Simulation summary

We ran r²SCAN+D4 on scandium oxyiodide in P4/nmm and found that its minimum VB1–VB2 splitting over states near the VBM is 0.00 eV, its minimum eigenvalue of the hole effective-mass tensor is 0.40 m_0, its hole effective mass in the heaviest direction is 9.21 m_0, its VB1–VB2 splitting at the VBM is 0.13 eV and its hole effective mass averaged in the layer plane is 0.40 m_0.